First-principles data

Compound; Symmetry; Functional; Magnetization M [μ_B/atom]
Pt7Sn8MoS8; P1; DFT (r2SCAN); 0.00
spinel Y2CdSe4; -; hybrid DFT (HSE06); 0.00
Ba8 Br15; Pm, no. 6; r2SCAN+rVV10; 0.04
Ca1 Mo1 O12 P3 Ti1; R3c, no. 161; r2SCAN+U; 0.00